Computed values

| formula | system | method | remark | result |
|---|---|---|---|---|
| amorphous HfO2 bearing 6.7 fluorine atoms per square nanometer | Cl atom (bonded to Cl, and to Hf of the surface) of intact adsorbed Cl2, coverage = 0.84/nm2 | r²SCAN+rVV10 | one small patch, and a learned potential made the glass; the surface is metastable, as it has a lower form | r(Cl-Cl) 2.02 Å; r(Cl_ads–Hf_surf) 3.07 Å; height above the topmost non-hydrogen atom of the adsorbate-free surface -1.4 Å |
| bare, unpassivated (10-10) AlN | Cl atom (bonded to Cl) of intact adsorbed Cl2, coverage = 1.08/nm2 | r²SCAN+rVV10 | at best metastable, as a reacted form is lower | r(Cl-Cl) 2.24 Å; height above the topmost non-hydrogen atom of the adsorbate-free surface 3.7 Å |